Computed values

SiOCH model surface of methylated a-SiO2 (2.8 Si-CH3/nm², 1.4 OH/nm²), reaction OH* + Hthd → thd* + H2O (Hthd = 2,2,6,6-tetramethyl-3,5-heptanedione (enol)), 10 Pa gas pressure, 1.45 nm² cell by transition-state theory on rev-vdW-DF2//r2SCAN+rVV10 (remark: this method missed its lab check on sticking probabilities; a higher saddle may lie on the way; one patch of a glass that a learned potential made; the slab may have a lower form) -> log10(net TOF / s⁻¹) at 150 °C, without competing reactions -15.5, log10(net TOF / s⁻¹) at 250 °C, without competing reactions -13.1, log10(net TOF / s⁻¹) at 350 °C, without competing reactions -11.5, log10(net TOF / s⁻¹) at 450 °C, without competing reactions -10.3